* HfC [Fm-3m], dissolved La, rich limits set by the pure elements or spontaneous vacancies, ignoring other compounds: RPBE on r2SCAN geometries (remark: the same calculation in r2SCAN missed its lab check; this route is in doubt) activation energy for Hf-vacancy-mediated diffusion at equilibrium under Hf-rich conditions, referenced to the most stable site 9.74 eV, activation energy for Hf-vacancy-mediated diffusion at equilibrium under C-rich conditions, referenced to the most stable site 8.62 eV